Within ωB97X-D3(BJ), the reaction ReF6(g) + Si2Cl6(g) → Re(SiCl3)F5(g) + SiCl3F(g) is found to have a Re-Si distance (new bond in the first product) of 2.50 Å, a Re-Si Mayer bond order (new bond in the first product) of 0.88, a Hirshfeld charge on the Re in the first product of 0.72 e, a Si-F distance (new bond in the second product) of 1.58 Å, a Si-F Mayer bond order (new bond in the second product) of 1.18 and a Hirshfeld charge on the Si in the second product of 0.42 e.